Simulation summary

orthorhombic ordered Hf₀.₇₅Zr₀.₂₅O₂ (Amm2)
functional: PET-MAD-S 1.6 (machine-learned potential)
atomic volume: 11 Å^3/atom

V4AuAlSi2 (P-6m2)
functional: AM05
remark: doubtful: it includes the strain energy of another functional's geometry
ΔE_f: 0.1 eV/atom

monoclinic ordered K₁.₅Na₀.₅AuAs (Pm)
functional: DFT (r2SCAN)
atomic volume: 28 Å^3/atom

tetragonal ordered NbCoSi₀.₅Ge₀.₅ (P-4m2), +1.2% axial strain in the [001] direction
functional: MS-PBEl
remark: doubtful
electron effective mass m*: 0.26 m_e